First-principles data

When Ga$_2$BN$_2$Sb [Cm] is calculated with DFT-PBEsol, the theoretical density is 5.516 g/cm3, the mean NN distance is 1.832 angstrom, the cell parameter a is 13.35 angstrom, the lattice parameter b is 2.903 angstrom, the c is 4.813 angstrom and the ∠(a, c) of the conventional cell is 104.5 °.
We ran DFT (r2SCAN) on AlGa$_2$In$_2$P$_5$ [I-4m2] and found that its theoretical density is 4.095 g/cm3, its mean NN distance is 2.411 angstrom, its cell parameter a is 3.976 angstrom, its c is 28.27 angstrom and its average distance from the P site to its 4 nearest neighbors is 2.441 angstrom.
We ran DFT (r2SCAN) on Sn$_2$Ta$_3$Hf$_3$ [R32] and found that its theoretical density is 13.61 g/cm3, its mean NN distance is 2.794 angstrom, its cell parameter a is 7.560 angstrom, its c is 9.733 angstrom, its average distance between Hf and its 14 nearest neighbours is 3.170 angstrom and its average distance between Ta and its 14 nearest neighbours is 3.154 angstrom.
When VPb2I6 [C2/m] is calculated with r2SCAN+rVV10, the theoretical density is 5.726 g/cm3, the mean NN distance is 3.030 angstrom, the cell parameter a is 16.27 angstrom, the lattice parameter b is 4.334 angstrom, the c is 10.38 angstrom and the ∠(a, c) of the conventional cell is 103.5 °.
We ran DFT (r2SCAN) on ZnSe (zinc(II) selenide) (+1.5% uniaxial strain along [110]) and found that its theoretical density is 5.243 g/cm3, its mean NN distance is 2.454 angstrom, its d$_{min}$(Zn–first shell) is 2.454 angstrom, its maximum first-shell Zn–neighbour separation r$_{max}$ is 2.462 angstrom and its mean ε$_{trans}$ is -0.446 %. As measured, unstrained ZnSe (F-43m) has a density of 5.263 g/cm³.
When C2SiGe3 [Imm2] is calculated with DFT (r2SCAN), the theoretical density is 4.861 g/cm3, the mean NN distance is 2.070 angstrom, the cell parameter a is 3.216 angstrom, the lattice parameter b is 3.751 angstrom, the c is 15.29 angstrom and the average distance from the C site to its 4 nearest neighbors is 1.980 angstrom.
When CaZnAl4 [F-43m] is calculated with DFT (r2SCAN), the theoretical density is 3.032 g/cm3, the mean NN distance is 2.900 angstrom, the cell parameter a is 7.761 angstrom and the average distance from the Zn site to its 16 nearest neighbors is 3.254 angstrom.
When Mg$_2$BaP$_2$ [I4/mmm] is calculated with DFT (r2SCAN), the theoretical density is 3.413 g/cm3, the mean NN distance is 2.772 angstrom, the cell parameter a is 4.238 angstrom, the c is 13.43 angstrom and the average distance from the P site to its 4 nearest neighbors is 2.580 angstrom.